Computed values

| Crystal | Symmetry | System | Theory | Remark | Result |
|---|---|---|---|---|---|
| α-aluminium oxide | R-3c | Ca atom occupying an Al lattice site adjacent to a Zr atom occupying an Al lattice site, charge 0, atom: Ca with 6 O at 2.06 to 2.36 Å, part of the defect | r2SCAN ΔSCF | such values missed their lab check, which had only other elements | ΔEB(Ca 2p) relative to Ca_Al (q = -1) 0.60 eV; initial-state contribution to the Ca 2p core-level shift relative to substitutional Ca on the Al site in charge state -1 0.65 eV; Ca 2p XPS shift due to final-state effects (referenced to calcium substituting for aluminum in the -1 charge state) -0.05 eV |
| monoclinic hafnium dioxide | - | Ca atom occupying a Hf lattice site adjacent to interstitial Cu, charge -3, atom: Ca with 7 O at 2.27 to 2.38 Å and 1 Cu at 2.58 Å, part of the defect | HSE06 ΔSCF on r2SCAN geometries | such values missed their lab check, which had only other elements | ΔEB(Ca 2p) relative to Ca_Hf (q = -2) -0.16 eV |
| rhombohedral perovskite lanthanum aluminum oxide | - | Ca atom occupying a La lattice site adjacent to a F atom occupying an O lattice site, charge 0, atom: Ca with 1 F at 2.51 Å, 11 O at 2.52 to 2.87 Å and 2 Al at 3.15 Å, part of the defect | r2SCAN ΔSCF | such values missed their lab check, which had only other elements | ΔEB(Ca 2p) relative to Ca_La (q = -1) 0.27 eV; initial-state contribution to the Ca 2p core-level shift relative to substitutional Ca on the La site in charge state -1 0.24 eV; Ca 2p XPS shift due to final-state effects (referenced to calcium substituting for lanthanum in the -1 charge state) 0.03 eV |